DFT results

Crystal & Symmetry & Theory & Volume [Å³/atom] \\
\hline
Cs$_{2}$HfTe$_{6}$ & R32 & r2SCAN+rVV10 & 45.6 \\
Ba$_{2}$Cr$_{3}$NiAs$_{4}$ & C2/m & r2SCAN & 22.0 \\
CaIn$_{2}$Te$_{4}$ & I$\bar{4}$2m & r2SCAN & 40.0 \\
Cs$_{2}$TeF$_{6}$ & P$\bar{3}$m1 & PBE & 21.9 \\
NaLi$_{2}$Bi & P6$_{3}$/mmc & PBE & 25.1 \\
Sr$_{3}$Lu$_{2}$O$_{5}$Cl$_{2}$ & I4/mmm & r2SCAN & 18.1 \\
Ba$_{6}$Co$_{5}$NbO$_{17}$ & R3m & r2SCAN+U & 13.8 \\
Mg$_{3}$SiS$_{4}$I$_{2}$ & C2 & r2SCAN & 27.2 \\